First-principles data

- amorphous In-Zn oxide (In:Zn = 5:1), In atom (neighbours O at 2.15, 2.18, 2.19 and 2.19 Å; H at 1.84 Å; nearest metal Zn at 2.86 Å; 1.84 Å from the defect) at an O vacancy holding one H (charge -1; as H on metal; the missing O was bonded to 4 In; nearest metals In at 1.7 Å, In at 2.4 Å, In at 2.4 Å, In at 2.8 Å and Zn at 3.4 Å): DFT (r2SCAN) (remark: such values missed their lab check, which had only other elements; a learned potential made the glass; metals trap two of the electrons, and in HSE06 such forms are almost never as stable as charge +1) ¹¹⁵In NMR quadrupolar coupling parameter C_Q 298 MHz, quadrupolar asymmetry 0.39